tetragonal Ir1 Ni1 O4 in I4₁md by HSE12 → net spin moment 0.13 μ_B/atom
La2YIn3Te6 in C2/m, (010) surface, 20.0 Å film by PET-OMat-S (machine-learned potential) → surface formation energy 0.42 J m-2